Calculated properties

## Mg3Ni2Cu (Cmmm)
r2SCAN results
ΔH_f: -0.1 eV per atom

## C17H17N3 (P-1)
r2SCAN+rVV10 results
ΔH_f: 0.0 eV per atom

## TiFe3Si2 (P-3m1)
r2SCAN results
ΔH_f: -0.4 eV per atom

## Ba2ZnRhO6 (Fm-3m)
r2SCAN results
ΔH_f: -1.9 eV per atom

## Ca2Y4Sb3N2 (I4/mmm)
r2SCAN+rVV10 results
ΔH_f: -1.5 eV per atom

## Sc11Pd4Al9 (Cmmm)
r2SCAN results
ΔH_f: -0.7 eV per atom

## YMg7Ni5 (Imm2)
r2SCAN results
ΔH_f: -0.1 eV per atom

## NaTlIn2Br8 (R32)
r2SCAN+rVV10 results
ΔH_f: -1.1 eV per atom

## Sc2FeNiGa4 (Amm2)
r2SCAN results
ΔH_f: -0.5 eV per atom

## Ca3Al2Si3 (Cmcm)
r2SCAN results
ΔH_f: -0.4 eV per atom

## Ba2BeN2 (I4/mmm)
r2SCAN results
ΔH_f: -0.9 eV per atom

## Zr4Sn (Imma)
r2SCAN results
ΔH_f: -0.2 eV per atom

## sodium beryllium fluoroborate (C2)
r2SCAN results
ΔH_f: -3.0 eV per atom

## C18H10CuN4O4 (P-1)
r2SCAN+rVV10 results
ΔH_f: -0.2 eV per atom

## ZrNiCuAl (F-43m)
r2SCAN results
ΔH_f: -0.5 eV per atom

## Mg3Au4 (I4/mmm)
r2SCAN results
ΔH_f: -0.5 eV per atom